First-principles data

Formula & Symmetry & System & Method & Remark & Result \\
\hline
orthorhombic Hf0.5Zr0.5O2(100) on amorphous SiO2 & - & Si atom (bonded to 4 O at 1.58 to 1.78 Å; 2.6 Å from the defect's centre; 4.9 Å into the amorphous SiO2 from the interface) at an O vacancy (charge +2; 3.0 Å into the amorphous SiO2 from the interface) in a stack & PBEsol ΔSCF on HSE06 geometries & atoms' shifts narrowly missed their lab check; one small model of the interface; the alloy is an ordered stand-in; the frozen core made Si's shifts 12% too large in test molecules & core-level Si 2p binding-energy shift (relative to the same atom without the defect) 1.99 eV; initial-state part of the Si 2p shift (relative to the same atom without the defect) 2.05 eV; final-state (screening) part of the Si 2p shift (relative to the same atom without the defect) -0.06 eV \\
Si(001)/SiO2/ZrO2 stack & - & Si atom (bonded to 1 O at 1.65 Å and 3 Si at 2.38 to 2.49 Å; 1.3 Å from the defect's centre; 0.4 Å into the Si from the Si/SiO2 interface at the channel's upper face) at an O vacancy (charge 0; 0.1 Å into the amorphous SiO2 from the Si/SiO2 interface at the channel's upper face) in a stack & HSE06 ΔSCF & atoms' shifts narrowly missed their lab check; one small model of the interface; the frozen core made Si's shifts 12% too large in test molecules & core-level Si 2p binding-energy shift (relative to the same atom without the defect) -0.61 eV \\
Si3N4/Al0.25Ga0.75N (polar faces) & - & Si atom (bonded to 2 N at 1.81 to 1.85 Å and 2 Si at 2.25 to 2.32 Å; 1.1 Å from the defect's centre; 3.7 Å into the amorphous Si3N4 from the interface at the N face (000-1) of Al0.25Ga0.75N) at an N vacancy (charge -1; 3.7 Å into the amorphous Si3N4 from the interface at the N face (000-1) of Al0.25Ga0.75N) in a stack & PBEsol ΔSCF on HSE06 geometries & atoms' shifts narrowly missed their lab check; one small model of the interface; the frozen core made Si's shifts 12% too large in test molecules & core-level Si 2p binding-energy shift (relative to the mean line inside the amorphous Si3N4 without the defect) -1.18 eV; initial-state part of the Si 2p shift (relative to the mean line inside the amorphous Si3N4 without the defect) -0.79 eV; final-state (screening) part of the Si 2p shift (relative to the mean line inside the amorphous Si3N4 without the defect) -0.39 eV \\
Si3N4/GaN (polar faces) & - & Si atom (bonded to 3 N at 1.77 to 1.85 Å; 0.0 Å from the defect's centre; 5.2 Å into the amorphous Si3N4 from the interface at the N face (000-1) of GaN) at a Si dangling bond (backed by three N) (charge -1; 5.2 Å into the amorphous Si3N4 from the interface at the N face (000-1) of GaN) in a stack & HSE06 ΔSCF & atoms' shifts narrowly missed their lab check; one small model of the interface; the frozen core made Si's shifts 12% too large in test molecules & core-level Si 2p binding-energy shift (relative to the mean line inside the amorphous Si3N4 without the defect) -2.55 eV \\
HfO2/SiO2 on strained Si0.75Ge0.25(001) with the in-plane lattice constant of Si & - & Si atom (bonded to 1 O at 1.66 Å and 3 Si at 2.38 to 2.47 Å; 2.0 Å from the defect's centre; 0.4 Å into the Si0.75Ge0.25 from the Si0.75Ge0.25/SiO2 interface at the channel's upper face) at an O vacancy with added F (charge -1; 0.6 Å into the amorphous SiO2 from the Si0.75Ge0.25/SiO2 interface at the channel's upper face) in a stack & r2SCAN ΔSCF on HSE06 geometries & atoms' shifts narrowly missed their lab check; one small model of the interface; the alloy is an ordered stand-in; the frozen core made Si's shifts 12% too large in test molecules & core-level Si 2p binding-energy shift (relative to the same atom without the defect) -1.25 eV \\
SiO2 film on the Si(111) substrate & - & Si atom (bonded to 4 O at 1.61 to 1.63 Å; 3.4 Å from the defect's centre; 1.7 Å into the amorphous SiO2 from the interface) at interstitial H (charge -1; 2.4 Å into the amorphous SiO2 from the interface) in a stack & PBEsol ΔSCF on HSE06 geometries & atoms' shifts narrowly missed their lab check; one small model of the interface; a bond of the stack has broken; the frozen core made Si's shifts 12% too large in test molecules; includes this model's interface dipole & core-level Si 2p binding-energy shift (relative to the mean line inside the Si without the defect) 2.79 eV; initial-state part of the Si 2p shift (relative to the mean line inside the Si without the defect) 0.93 eV; final-state (screening) part of the Si 2p shift (relative to the mean line inside the Si without the defect) 1.86 eV \\
nitrided 4H-SiC(11-20)/SiO2 stack & - & Si atom (bonded to 4 O at 1.60 to 1.64 Å; 6.0 Å from the defect's centre; 3.5 Å into the amorphous SiO2 from the interface) at interstitial H (charge +1; 0.1 Å into the amorphous SiO2 from the interface) in a stack & PBEsol ΔSCF on HSE06 geometries & atoms' shifts narrowly missed their lab check; one small model of the interface; the frozen core made Si's shifts 12% too large in test molecules & core-level Si 2p binding-energy shift (relative to the same atom without the defect) 0.34 eV; initial-state part of the Si 2p shift (relative to the same atom without the defect) 0.34 eV; final-state (screening) part of the Si 2p shift (relative to the same atom without the defect) 0.00 eV \\
h-BN & P63/mmc & Be_{B}–Si_{B}, at the measured lattice, charge 0, atom: Si with 4 N at 1.62 to 2.01 Å, part of the defect & HSE06 ΔSCF on r2SCAN geometries & such values missed their lab check; the frozen core may make Si's shifts 10 to 20% too large & core-level Si 2p binding-energy shift (relative to Si on B's site at charge +1) -1.24 eV \\
pseudomorphic Si on Si0.75Ge0.25(001) & - & Si atom (bonded to 4 Si at 2.36 to 2.37 Å; 4.1 Å from the defect's centre; 0.7 Å into the Si from the interface) at interstitial H (charge +1; 1.3 Å into the Si from the interface) in a stack & PBEsol ΔSCF on HSE06 geometries & atoms' shifts narrowly missed their lab check; one small model of the interface; the frozen core made Si's shifts 12% too large in test molecules & core-level Si 2p binding-energy shift (relative to the same atom without the defect) 0.24 eV; initial-state part of the Si 2p shift (relative to the same atom without the defect) 0.25 eV; final-state (screening) part of the Si 2p shift (relative to the same atom without the defect) -0.01 eV \\
Si(001)/SiO2/Hf0.5Zr0.5O2 stack & - & Si atom (bonded to 1 O at 1.70 Å and 2 Si at 2.42 to 2.43 Å; 0.0 Å from the defect's centre; 0.1 Å into the Si from the Si/SiO2 interface at the channel's lower face) at a Si dangling bond (backed by two Si and one O) (charge -1; 0.1 Å into the Si from the Si/SiO2 interface at the channel's lower face) in a stack & HSE06 ΔSCF & atoms' shifts narrowly missed their lab check; one small model of the interface; the frozen core made Si's shifts 12% too large in test molecules & core-level Si 2p binding-energy shift (relative to the mean line inside the Si without the defect) -0.57 eV \\
Si2N2O on Si(001) & - & Si atom (bonded to 1 H at 1.48 Å, 2 N at 1.64 to 1.71 Å and 1 O at 1.77 Å; 2.3 Å from the defect's centre; 3.7 Å into the amorphous Si2N2O from the interface) at an N vacancy (charge +1; 2.7 Å into the amorphous Si2N2O from the interface) in a stack & PBEsol ΔSCF on HSE06 geometries & atoms' shifts narrowly missed their lab check; one small model of the interface; atoms move off their sites; the frozen core made Si's shifts 12% too large in test molecules & core-level Si 2p binding-energy shift (relative to the same atom without the defect) 0.90 eV; initial-state part of the Si 2p shift (relative to the same atom without the defect) 1.15 eV; final-state (screening) part of the Si 2p shift (relative to the same atom without the defect) -0.25 eV \\
4H-SiC & P63mc & Pd on Si's site, 4H polytype, charge +2, on the Si site with 4 C at 1.89 to 1.90 Å, atom: Si with 4 C at 1.87 to 1.90 Å, 3.1 Å from the defect & PBEsol ΔSCF on r2SCAN geometries & such values missed their lab check; the frozen core may make Si's shifts 10 to 20% too large & core-level Si 2p binding-energy shift (relative to the same site in the perfect crystal) 0.71 eV; core-level Si 2p binding-energy shift (relative to the mean over Si's sites in the perfect crystal) 0.73 eV \\
Si4O5N2 film on the Si(001) substrate & - & Si atom (bonded to 3 Si at 2.37 to 2.44 Å; 3.2 Å from the defect's centre; 0.8 Å into the Si from the interface) at an O vacancy with added H (charge -1; 2.1 Å into the amorphous Si4O5N2 from the interface) in a stack & HSE06 ΔSCF & atoms' shifts narrowly missed their lab check; one small model of the interface; the frozen core made Si's shifts 12% too large in test molecules & core-level Si 2p binding-energy shift (relative to the same atom without the defect) -2.41 eV \\
SiO2-covered GaN(1-100) & - & Si atom (bonded to 3 O at 1.61 to 1.63 Å and 1 Si at 2.41 Å; 1.2 Å from the defect's centre; 4.6 Å into the amorphous SiO2 from the interface) at an O vacancy (charge 0; 4.3 Å into the amorphous SiO2 from the interface) in a stack & HSE06 ΔSCF & atoms' shifts narrowly missed their lab check; one small model of the interface; the frozen core made Si's shifts 12% too large in test molecules & core-level Si 2p binding-energy shift (relative to the mean line inside the amorphous SiO2 without the defect) -0.90 eV \\
nitrided SiO2 on Si0.75Ge0.25(110) with the in-plane lattice constant of Si & - & Si atom (bonded to 1 O at 1.62 Å, 1 N at 1.75 Å and 2 Si at 2.30 to 2.39 Å; 1.8 Å from the defect's centre; 0.8 Å into the Si0.75Ge0.25 from the interface) at an N dangling bond (backed by two Si) (charge 0; spin moment 1 μB; 0.2 Å into the Si0.75Ge0.25 from the interface) in a stack & HSE06 ΔSCF & atoms' shifts narrowly missed their lab check; one small model of the interface; the mean of any spin-split line; the defect has rebonded away from its first site; the frozen core made Si's shifts 12% too large in test molecules & core-level Si 2p binding-energy shift (relative to the mean line inside the Si0.75Ge0.25 without the defect) 1.33 eV \\
monoclinic HfO2 & P21/c & Si_{Hf}–Ta_{Hf}, charge +1, atom: Si with 4 O at 1.64 to 1.72 Å, part of the defect & r2SCAN ΔSCF & such values missed their lab check; the frozen core may make Si's shifts 10 to 20% too large & core-level Si 2p binding-energy shift (relative to Si on Hf's site at charge 0) 0.13 eV; initial-state part of the Si 2p shift (relative to Si on Hf's site at charge 0) 0.12 eV; final-state (screening) part of the Si 2p shift (relative to Si on Hf's site at charge 0) 0.01 eV \\
fully strained Si0.5Ge0.5 epilayer on (001)-oriented silicon & - & Si atom (bonded to 2 Ge at 2.39 Å and 1 Si at 2.48 Å; 2.0 Å from the defect's centre; 4.9 Å into the Si0.5Ge0.5 from the interface) at a Si vacancy (charge 0; 3.5 Å into the Si0.5Ge0.5 from the interface) in a stack & PBEsol ΔSCF on HSE06 geometries & atoms' shifts narrowly missed their lab check; one small model of the interface; the frozen core made Si's shifts 12% too large in test molecules & core-level Si 2p binding-energy shift (relative to the mean line inside the Si0.5Ge0.5 without the defect) 0.00 eV; initial-state part of the Si 2p shift (relative to the mean line inside the Si0.5Ge0.5 without the defect) 0.43 eV; final-state (screening) part of the Si 2p shift (relative to the mean line inside the Si0.5Ge0.5 without the defect) -0.43 eV \\
Si3N4 on Si(001) & - & Si atom (bonded to 1 H at 1.61 Å and 3 Si at 2.32 to 2.34 Å; bonded to the added H; 9.1 Å into the Si from the other interface) at interstitial H (charge +1; 8.3 Å into the Si from the interface) in a stack & HSE06 ΔSCF & atoms' shifts narrowly missed their lab check; one small model of the interface; the frozen core made Si's shifts 12% too large in test molecules & core-level Si 2p binding-energy shift (relative to the mean line inside the Si without the defect) 1.08 eV \\
amorphous SiO2 on amorphous InGaZnO4 & - & Si atom (bonded to 3 O at 1.58 to 1.69 Å and 1 F at 1.61 Å; bonded to the added F; 0.3 Å into the amorphous SiO2 from the interface) at an O vacancy with added H and F (charge +2; 0.3 Å into the amorphous InGaZnO4 from the interface) in a stack & PBEsol ΔSCF on HSE06 geometries & atoms' shifts narrowly missed their lab check; one small model of the interface; includes a wider rearrangement of the stack; the frozen core made Si's shifts 12% too large in test molecules & core-level Si 2p binding-energy shift (relative to the same atom without the defect) 1.39 eV; initial-state part of the Si 2p shift (relative to the same atom without the defect) 1.15 eV; final-state (screening) part of the Si 2p shift (relative to the same atom without the defect) 0.24 eV \\
m-HfO2(001) on a-SiO2 & - & Si atom (bonded to 1 H at 1.50 Å and 3 O at 1.61 to 1.63 Å; bonded to the added H; 1.1 Å into the amorphous SiO2 from the interface) at interstitial H (charge -1; 0.5 Å into the amorphous SiO2 from the interface) in a stack & PBEsol ΔSCF on HSE06 geometries & atoms' shifts narrowly missed their lab check; one small model of the interface; the frozen core made Si's shifts 12% too large in test molecules & core-level Si 2p binding-energy shift (relative to the same atom without the defect) -0.80 eV; initial-state part of the Si 2p shift (relative to the same atom without the defect) -0.69 eV; final-state (screening) part of the Si 2p shift (relative to the same atom without the defect) -0.11 eV \\
low quartz (SiO2) & - & C_{O}–K_{i}, charge -1, atom: Si with 3 O at 1.64 to 1.68 Å and 1 C at 1.75 Å, part of the defect & PBEsol ΔSCF on r2SCAN geometries & such values missed their lab check; the frozen core may make Si's shifts 10 to 20% too large & core-level Si 2p binding-energy shift (relative to the perfect crystal) -1.91 eV \\
SiO2 on Si3N4 & - & Si atom (bonded to 4 N at 1.79 to 1.88 Å and 1 Si at 2.40 Å; bonded to the added Si; 6.2 Å into the amorphous Si3N4 from the other interface) at interstitial Si (charge 0; 6.6 Å into the amorphous Si3N4 from the interface) in a stack & PBEsol ΔSCF on HSE06 geometries & atoms' shifts narrowly missed their lab check; one small model of the interface; includes a wider rearrangement of the stack; a bond of the stack has broken; the frozen core made Si's shifts 12% too large in test molecules & core-level Si 2p binding-energy shift (relative to the mean line inside the amorphous Si3N4 without the defect) -0.70 eV; initial-state part of the Si 2p shift (relative to the mean line inside the amorphous Si3N4 without the defect) -0.39 eV; final-state (screening) part of the Si 2p shift (relative to the mean line inside the amorphous Si3N4 without the defect) -0.31 eV \\
monoclinic ZrO2 & P21/c & Si on Zr's site next to Ta on Zr's site, charge +1, atom: Si with 4 O at 1.64 to 1.71 Å, part of the defect & PBEsol ΔSCF on r2SCAN geometries & such values missed their lab check; the frozen core may make Si's shifts 10 to 20% too large & core-level Si 2p binding-energy shift (relative to Si on Zr's site at charge 0) 0.05 eV \\
diamond cubic Si & Fd-3m & Pt_{Si}–Na_{i}, charge -1, atom: Si with 3 Si at 2.28 to 2.48 Å, 1 Pt at 2.36 Å and 1 Na at 2.54 Å, 2.4 Å from the defect & PBEsol ΔSCF on r2SCAN geometries & such values missed their lab check; the ground state's spin is unsure; one k-point can split like atoms by about 0.3 eV; the frozen core may make Si's shifts 10 to 20% too large & core-level Si 2p binding-energy shift (relative to the perfect crystal) -0.49 eV \\
ZrSiO4 & I41/amd & F_{O}–Vac_{O}, charge +1, atom: Si with 2 O at 1.64 to 1.65 Å and 1 F at 1.78 Å, 1.3 Å from the defect & r2SCAN ΔSCF & such values missed their lab check; the frozen core may make Si's shifts 10 to 20% too large & core-level Si 2p binding-energy shift (relative to the perfect crystal) -0.12 eV; initial-state part of the Si 2p shift (relative to the perfect crystal) 0.42 eV; final-state (screening) part of the Si 2p shift (relative to the perfect crystal) -0.54 eV \\
cubic diamond (C) & - & Al_{C}–Si_{C}, charge +1, atom: Si with 3 C at 1.79 Å and 1 Al at 2.22 Å, part of the defect & r2SCAN ΔSCF & such values missed their lab check; one k-point can split like atoms by about 0.3 eV; the frozen core may make Si's shifts 10 to 20% too large & core-level Si 2p binding-energy shift (relative to Si on C's site at charge 0) 1.61 eV; initial-state part of the Si 2p shift (relative to Si on C's site at charge 0) 1.98 eV; final-state (screening) part of the Si 2p shift (relative to Si on C's site at charge 0) -0.37 eV \\
HfO2 film on the Si(001) substrate & - & Si atom (bonded to 1 O at 1.60 Å and 3 Si at 2.33 to 2.53 Å; bonded to the added O; 0.5 Å into the Si from the interface) at a Si dangling bond (backed by three Si) with added O (charge -1; 0.1 Å into the amorphous HfO2 from the interface) in a stack & PBEsol ΔSCF on HSE06 geometries & atoms' shifts narrowly missed their lab check; one small model of the interface; the frozen core made Si's shifts 12% too large in test molecules & core-level Si 2p binding-energy shift (relative to the mean line inside the Si without the defect) 0.30 eV; initial-state part of the Si 2p shift (relative to the mean line inside the Si without the defect) 0.05 eV; final-state (screening) part of the Si 2p shift (relative to the mean line inside the Si without the defect) 0.25 eV \\